r²SCAN molecular dynamics predicts that the recoil ejection of SiBr from the surface of Si(111) with an on-top H monolayer (one per top Si) in which Br replaces H at an areal density of 2.6 nm⁻² (single trajectory, recoil energy 18.73 eV, whole SiBr group kicked along the outward surface normal, 3 Si–Si bonds to the surface, group's Si atom 2.25 Å below the topmost atom, 1.15 nm² cell, 0 K) has a maximum restoring force on SiBr of 4.82 eV/Å, a SiBr displacement along the outward normal at peak force of 1.13 Å, a polar angle of the SiBr flight direction upon escape from the surface of 0 °, a lateral center-of-mass kinetic energy of SiBr upon detachment from the surface of 0.00 eV, a rotational and vibrational kinetic energy of SiBr on leaving the surface of 0.01 eV and a kinetic energy in the slab upon escape of the SiBr species of 0.32 eV.